Simulation summary

PBE gives Al2GaP2As (space group P3m1) (under uniaxial strain of +2% in the [11-20] direction) an a-axis length of 3.949 Å, a unit-cell edge length c of 9.636 Å, a D_calc of 3.283 g/cm^3, an average nearest-neighbor distance ⟨d_NN⟩ of 2.402 Å, a shortest P–X distance (X in the first shell) of 2.390 Å and a longest P–X distance (X = first-shell neighbor) of 2.421 Å.

PBEsol gives SrPbF4 (space group P4/mmm) an a-axis length of 4.117 Å, a unit-cell edge length c of 5.830 Å, a D_calc of 6.231 g/cm^3 and an average nearest-neighbor distance ⟨d_NN⟩ of 2.509 Å.

PBEsol predicts that Fe3AlC (space group Pm-3m) (in the Ti3AlC lattice) (remark: without LO-TO splitting) has a maximum zone-center phonon frequency (no LO-TO splitting) of 398 cm-1.

PBEsol gives In2GaP3 (space group P3m1) (under uniaxial strain of +1.5% in the [0001] direction) a cell volume per atom of 23.8 A^3/atom.

PBEsol gives HfSn3S8 (space group R-3m) (+1.5% isotropic strain within the (0001) plane) a strain energy per atom of 2.549 meV/atom and a ⟨σ_∥⟩ (tension positive) of 1.311 GPa.

PBEsol gives Al3O4 (space group Fd-3m) an E_f of -2.62 eV per atom.

PBE0 gives ScIn3O6 (space group R3) a theoretical minimum vertical band gap of 4.527 eV.

LDA predicts that ordered Al0.25In0.75N (space group Cm) has a D_calc of 6.433 g/cm^3, an average nearest-neighbor distance ⟨d_NN⟩ of 2.006 Å, an a-axis length of 12.49 Å, a unit-cell parameter b of 3.391 Å, a unit-cell edge length c of 5.892 Å and a lattice parameter β (conventional cell) of 117.8 degrees.